{"compound": "In4BP5", "space_group": "Cm", "method": "PET-OMAD-S (machine-learned potential)", "lowest optical phonon frequency at Γ (imaginary shown as negative) [1/cm]": 53.76}
{"compound": "A7 elemental antimony", "system": "+4.5% shear strain between [0001] and [1-100]", "method": "PET-OMat-S (machine-learned potential)", "lowest optical phonon frequency at Γ (imaginary shown as negative) [1/cm]": 106.0}
{"compound": "HgTe", "space_group": "F-43m", "system": "+2.4% uniaxial strain along [001]", "method": "revPBE+D3(BJ)", "lowest optical phonon frequency at Γ (imaginary shown as negative) [1/cm]": 113.2}
{"compound": "Cd5HgSe6", "space_group": "P3m1", "method": "PET-OMat-S (machine-learned potential)", "lowest optical phonon frequency at Γ (imaginary shown as negative) [1/cm]": 19.77}
{"compound": "ordered MgHf0.5Zr0.5O3", "space_group": "P4/mmm", "method": "PBEsol", "lowest optical phonon frequency at Γ (imaginary shown as negative) [1/cm]": -255.9}
{"compound": "ordered Ba0.5Ca0.5HfO3", "space_group": "Imm2", "method": "MACE-MPA-0 (machine-learned potential)", "lowest optical phonon frequency at Γ (imaginary shown as negative) [1/cm]": -58.29}
{"compound": "Mg3Ag2Te4", "space_group": "P-43m", "method": "LAK", "lowest optical phonon frequency at Γ (imaginary shown as negative) [1/cm]": 58.03}
{"compound": "KAg2PS4", "space_group": "I-42m", "system": "+2% biaxial strain in the (100) plane", "method": "PBEsol", "lowest optical phonon frequency at Γ (imaginary shown as negative) [1/cm]": 17.71, "average high-frequency dielectric constant": 6.200, "mean long-wavelength refractive index": 2.490}
{"compound": "GaAlNP", "space_group": "P3m1", "system": "-3% biaxial strain in the (0001) plane, other dimensions held", "method": "PET-OMat-S+D3(BJ) (machine-learned potential)", "lowest optical phonon frequency at Γ (imaginary shown as negative) [1/cm]": 57.41}
{"compound": "MnNbP2", "space_group": "P-3m1", "method": "PET-OMat-S (machine-learned potential)", "lowest optical phonon frequency at Γ (imaginary shown as negative) [1/cm]": 188.6}
{"compound": "CaTiFe4", "space_group": "F-43m", "method": "MACE-MPA-0 (machine-learned potential)", "lowest optical phonon frequency at Γ (imaginary shown as negative) [1/cm]": 135.3}
{"compound": "Sr2HfTaO6", "space_group": "P4/mmm", "method": "PBEsol", "lowest optical phonon frequency at Γ (imaginary shown as negative) [1/cm]": -132.1}
{"compound": "ordered Ga0.5Al0.5BN2", "space_group": "P3m1", "method": "SevenNet-0 (machine-learned potential)", "lowest optical phonon frequency at Γ (imaginary shown as negative) [1/cm]": 122.7}
{"compound": "Sb2Se2Te", "space_group": "R-3m", "system": "-1% biaxial strain in the (0001) plane", "method": "LDA", "lowest optical phonon frequency at Γ (imaginary shown as negative) [1/cm]": 60.03}
{"compound": "IrCoCu4Al6", "space_group": "P2/m", "method": "SevenNet-l3i5 (machine-learned potential)", "lowest optical phonon frequency at Γ (imaginary shown as negative) [1/cm]": -65.88}
{"compound": "calcium difluoride", "space_group": "P42/mnm", "system": "+3.6% biaxial strain in the (001) plane", "method": "PBE", "lowest optical phonon frequency at Γ (imaginary shown as negative) [1/cm]": 84.68, "average high-frequency dielectric constant": 2.043, "mean long-wavelength refractive index": 1.429, "n_e − n_o": 0.031, "measured": "CaF2 (Fm-3m): size of the birefringence = 0.0025 (evaporated film, from columnar microstructure, optic axis normal to film); unstrained CaF2 (Fm-3m): electronic permittivity = 2.04; unstrained CaF2 (phase not stated): refractive index = 1.434 (bulk value)"}